HSE06 hybrid DFT predicts that Fr2NiH4 in I4/mmm (at 3 GPa) has a conduction-band effective mass of 0.46 m₀.
vdW-DF-C09 gives SiH8 in I-4m2 (at 1 GPa) (remark: doubtful) a conduction-band effective mass of 0.69 m₀.
HSE06+D3 predicts that C$_{4}$H$_{10}$N$_{4}$S$_{2}$ in P2$_{1}$/c, #14 has a conduction-band effective mass of 1.17 m₀.
DFT-LDA gives CdSn$_{2}$O$_{2}$Br$_{2}$ in C2/m, #12 a conduction-band effective mass of 0.39 m₀.
GLLB-SC predicts that ordered Si$_{0.5}$Sn$_{0.5}$ in I$\bar{4}$, #82 has a conduction-band effective mass of 0.27 m₀.
r²SCAN+D3(BJ) predicts that Y$_{4}$Bi$_{2}$Se$_{9}$ in P$\bar{1}$, #2 (remark: doubtful) has a conduction-band effective mass of 0.66 m₀.
HISS predicts that C$_{10}$H$_{8}$Cl$_{2}$F$_{2}$N$_{2}$Pt in P$\bar{1}$, #2 (P = 1.5 GPa) has a conduction-band effective mass of 2.20 m₀.
r2SCAN meta-GGA predicts that In$_{3}$Al$_{4}$As$_{4}$P$_{3}$ in R3m, #160 has a conduction-band effective mass of 0.36 m₀.
r2SCAN meta-GGA gives Ga$_{3}$BP$_{4}$ in I$\bar{4}$2m, #121 (P = 6 GPa) a conduction-band effective mass of 0.32 m₀.
HSE06 hybrid DFT gives Cs$_{2}$H$_{2}$SSe in P$\bar{1}$, #2 (P = 1.5 GPa) a conduction-band effective mass of 0.44 m₀.
optB86b-vdW gives CO2 in Cmce (at 2 GPa) (remark: doubtful: the result may have an error that comes from the set-up or the analysis) a conduction-band effective mass of 1.01 m₀.
GGA-PBEsol gives silicon(IV) sulfide in C222$_{1}$, #20 a conduction-band effective mass of 0.87 m₀.
r²SCAN+D3(BJ) gives GaB$_{3}$N$_{4}$ in Imm2, #44 a conduction-band effective mass of 0.61 m₀.
BLYP predicts that Ba2BiTaO6 in C2/m has a conduction-band effective mass of 0.48 m₀.
r2SCAN meta-GGA predicts that Ca$_{6}$HfS$_{8}$ in Fm$\bar{3}$m, #225 (uniaxially strained by +3% along [111]) has a conduction-band effective mass of 0.58 m₀.
rev-vdW-DF2 predicts that Ga$_{5}$H$_{9}$ in I4mm, #107 has a conduction-band effective mass of 0.36 m₀.
rev-vdW-DF2 predicts that N in C2/m (at 0.5 GPa) has a conduction-band effective mass of 1.84 m₀.
GGA-PBEsol predicts that ordered Ga$_{0.6}$Al$_{0.4}$P$_{0.8}$Sb$_{0.2}$ in Imm2, #44 (biaxial ε$_{∥}$ = +1.5%, (001) plane) has a conduction-band effective mass of 0.18 m₀.
GGA-PBEsol gives NaBrF2 in R-3m a conduction-band effective mass of 0.80 m₀.
HSE06 hybrid DFT gives HfMnIrSn in F$\bar{4}$3m, #216 a conduction-band effective mass of 1.75 m₀.
TPSS gives SnPb$_{5}$SeTe$_{5}$ in Cm, #8 (remark: doubtful) a conduction-band effective mass of 0.14 m₀.
TASK gives Pb$_{2}$ScBiO$_{6}$ in Fm$\bar{3}$m, #225 (in the Pb$_{2}$ScNbO$_{6}$ lattice) a conduction-band effective mass of 0.44 m₀.
GGA-PBEsol predicts that InAl6P7 in R3m has a conduction-band effective mass of 0.33 m₀.
r2SCAN meta-GGA predicts that Mg$_{2}$CdSe$_{2}$Te in Cmc2$_{1}$, #36 has a conduction-band effective mass of 0.19 m₀.
GLLB-SC gives C$_{4}$H$_{4}$O$_{2}$ in P$\bar{1}$, #2 (P = 2 GPa) (remark: doubtful) a conduction-band effective mass of 3.36 m₀.
rev-vdW-DF2 predicts that Al$_{6}$Te$_{2}$Se$_{3}$S in P3m1, #156 (biaxial ε$_{∥}$ = +1%, (0001) plane) has a conduction-band effective mass of 0.40 m₀.
r²SCAN+rVV10 predicts that W2Mo2SSe7 in P3m1 (+0.5% biaxial strain in the (0001) plane) has a conduction-band effective mass of 0.66 m₀.
N12 gives LiNbPtZn in F$\bar{4}$3m, #216 a conduction-band effective mass of 0.21 m₀.
HSEsol predicts that ordered Si$_{0.5}$Ge$_{0.5}$O$_{2}$ in I$\bar{4}$, #82 has a conduction-band effective mass of 0.53 m₀.
GGA-PBEsol gives ordered Ga$_{0.2}$Al$_{0.8}$P$_{0.2}$As$_{0.8}$ in R3m, #160 (in the InAl$_{4}$PAs$_{4}$ lattice) a conduction-band effective mass of 0.09 m₀.
TPSS gives InScN2 in Pmc21 (on the lattice of InGaN2) a conduction-band effective mass of 0.36 m₀.
r2SCAN meta-GGA gives La3TiO4Cl5 in Pnma a conduction-band effective mass of 2.40 m₀.